Computed values

trigonal Zn6Bi3BrCl2 (P31m, no. 157) by PBE+D3(BJ) → average volume per atom 29.2 Å3/atom
orthorhombic SnGeSi2O8 (Pmmm, no. 47), +3% biaxial strain in the (001) plane by PW91 → harmonic mean of the directional hole effective masses 1.528 m0
rhombohedral Mg5Zn3Se8 (R3m, no. 160) by PW91 → formation energy from the elements -0.95 eV atom⁻¹
Sr2HfNbO6 (P4/mmm) by DFT-PBEsol → average volume per atom 13.4 Å3/atom